Simulation summary

An O atom (bonded to 1 In, 1 Ga and 2 Zn at 1.87 to 2.20 Å) in InGaZnO4 quenched into the amorphous state at 270 K ps⁻¹ (defect-free, melt-quenched sample 1) was studied in r2SCAN with semicore states (remark: such values missed their lab check; a learned potential made the glass), where its C_Q(¹⁷O) equals -2.19 MHz.
An O atom (bonded to 1 In and 3 Zn at 1.96 to 2.13 Å) in amorphous indium zinc oxide with an atomic In:Zn ratio of 1:3 (defect-free, melt-quenched sample 1) was studied in DFT (r2SCAN) (remark: such values missed their lab check; a learned potential made the glass), where its C_Q(¹⁷O) equals -3.52 MHz and its asymmetry parameter of the nuclear quadrupole interaction equals 0.23.